r2SCAN+rVV10 run on BN (0001) [P6_3/mmc]/MgGeO3 (110) [C2/c] interface finished: work of separation W_sep = 0.320 J m-2, d_min (film–substrate) = 2.58 Å, interface dipole barrier = -0.0892 eV
r2SCAN+rVV10 run on GdNbO4 (22-1) [C2/c]/CsO (010) [Immm] interface, fit 3 finished: work of separation W_sep = 1.05 J m-2, d_min (film–substrate) = 2.27 Å, interface dipole barrier = 2.90 eV